Calculated properties

formula  space group  method  result
BaAg2SiTeSe3  Cm, #8  r²SCAN with spin–orbit coupling  VB spin splitting 4 meV; k-linear spin-splitting coefficient of the valence band 0.15 eV Å; conduction-band spin splitting 0.00 meV; conduction-band spin-splitting coefficient α 0.08 eV Å
K2TlRuCl6  P-1, #2  r²SCAN+rVV10  average Bader charge of K 0.88 e; average Bader charge of Tl 0.76 e; average Bader charge of Ru 1.21 e; average Bader charge of Cl -0.62 e